Computed values

PET-OMat-S (machine-learned potential) run on Ba2CPNI2 in Cm finished: Debye temperature from elastic constants = 126.9 K
PET-OMat-S+D3(BJ) (machine-learned potential) run on ZnCd5S2Te4 in P3m1 finished: V/N = 30 Å³/atom
MACE-MPA-0 (machine-learned potential) run on Nb5RuSiGe in Pmm2, 1/1 superlattice finished: G_VRH = 78.76 GPa, modulus of elasticity (Hill average) = 209.3 GPa, highest Γ-point phonon frequency of the simulation cell = 281.6 cm⁻¹, Hill-averaged Poisson ratio = 0.329, longitudinal acoustic velocity (polycrystalline average) = 6.036 km/s, polycrystalline transverse sound velocity = 3.050 km/s
PET-OMat-S+D3(BJ) (machine-learned potential) run on MgHgCd2Se4 in P2221, 2 + 2 superlattice finished: G_VRH = 14.21 GPa, modulus of elasticity (Hill average) = 38.87 GPa, Hill-averaged Poisson ratio = 0.368, longitudinal acoustic velocity (polycrystalline average) = 3.468 km/s, polycrystalline transverse sound velocity = 1.587 km/s, Debye temperature from elastic constants = 175.0 K
DFT-PBEsol run on Mn-Cu-Zn-In compound MnCu4ZnIn2 in P4/mmm finished: V/N = 14 Å³/atom
DFT-PBEsol run on Bi2VSbO8 in I-4, 1/1 superlattice finished: hole effective mass m_h* harmonically averaged over directions = 1.218 m_0
DFT (LDA) run on MoWFe2Pt4 in P4/mmm, 2 + 2 superlattice finished: calculated bandgap energy = 0.0 eV
DFT-PBEsol run on rutile NbO2 finished: DOS near E_F (about ±0.4 eV) = 0.466 states/eV per atom
DFT-PBEsol run on Co4Mn2GaSi in P4/nmm, 2 + 2 superlattice finished: magnetic moment = 1.1 Bohr magnetons per atom
DFT-HSE06 run on PbSe2 in Pnnm finished: calculated bandgap energy = 1.0 eV
WC run on Y-Ru-Zn-Cd compound Y6Ru4ZnCd in P4/mmm, 2/2 superlattice finished: calculated bandgap energy = 0.0 eV
LAK run on magnesium carbide (Mg2C3) in C2/m finished: median optical transition energy = 4.839 eV
rVV10 run on Zr2TiSnS2Se6 in Cm, 2/2 superlattice finished: ΔE_f = -1.0 eV atom⁻¹
DFT-HSE06 run on Mg-Ag-In-Hg compound Mg4Ag6InHg in P2/m, 1/1 superlattice (remark: doubtful: it includes the strain energy of another functional's geometry) finished: ΔE_f = -0.2 eV atom⁻¹
DFT-r2SCAN run on gold nickel oxide (AuNiO2) in R-3m finished: ρ = 10.47 g/cc, mean nearest-neighbor separation = 1.985 angstrom, lattice constant a = 2.955 angstrom, c = 18.09 angstrom, avg. distance from Ni to its 6 NNs = 1.969 angstrom
PET-OMat-S (machine-learned potential) run on Hf-Ti-Fe-Ir compound Hf2Ti2Fe3Ir in P4mm, 2/2 superlattice finished: G_VRH = 66.89 GPa, modulus of elasticity (Hill average) = 177.8 GPa, highest Γ-point phonon frequency of the simulation cell = 312.1 cm⁻¹, Hill-averaged Poisson ratio = 0.330, longitudinal acoustic velocity (polycrystalline average) = 4.798 km/s, polycrystalline transverse sound velocity = 2.419 km/s
PET-OMAD-S (machine-learned potential) run on LiCuGeSe3 in P1, 1/1 superlattice finished: Debye temperature from elastic constants = 231.2 K
AM05 run on Y-Pd-Au-Pb compound Y4PdAuPb2 in Pm, 1/1 superlattice finished: DOS near E_F (about ±0.4 eV) = 0.669 states/eV per atom
PET-OMat-S (machine-learned potential) run on Nb-Co-Ni compound NbCoNi4 in F-43m finished: Hill-averaged Poisson ratio = 0.291, longitudinal acoustic velocity (polycrystalline average) = 6.221 km/s, polycrystalline transverse sound velocity = 3.375 km/s, Debye temperature from elastic constants = 489.9 K
PBEsol+DMFT run on W-Pd compound WPd4 in I4/m finished: largest paramagnetic-state d-shell local moment at long times = 0.023 μ_B, largest instantaneous d-shell magnetic moment = 0.769 μ_B, mass enhancement factor = 1.028
DFT-HSE06 run on TaMoV2C2 in Pm finished: DOS near E_F (about ±0.4 eV) = 0.372 states/eV per atom
DFT-PBEsol run on Cr4BC in P4/mbm, 2 + 2 superlattice finished: Debye temperature from elastic constants = 792.8 K
DFT-r2SCAN run on Zr2Mn2GaGeC2 in P-6m2, 1/1 superlattice (remark: doubtful) finished: ΔE_f = -0.4 eV atom⁻¹
DFT-PBEsol run on CsRbCd2SbBi in Pma2, 2 + 2 superlattice (remark: doubtful: the k-mesh, or the interpolation on it, may be too coarse) finished: DOS near E_F (about ±0.4 eV) = 0.126 states/eV per atom